Calculated properties

Crystal  System  Functional  Remark  Result
gaseous Li(OH)  name: hydroxolithium  G0W0@ωB97X-D3(BJ)//ωB97X-D3(BJ)  not checked against measurements  binding energy of the occupied level numbered 2 from the HOMO, degenerate sets counted once 14.0 eV; binding energy of the occupied level numbered 3 from the HOMO, degenerate sets counted once 27.4 eV
bare β-Ga2O3(010)  ordered monolayer of the carboxylic acid C5H10O2 (R-COOH → RCOO* + H*, R = butyl, H* on a surface anion), 1.46 molecules per nm², 1 per cell  rev-vdW-DF2  this kind of calculation missed its lab check  molecular layer thickness, taken as the vertical distance from the uncoated surface's top atom to the layer's top atom, H not counted 3.5 Å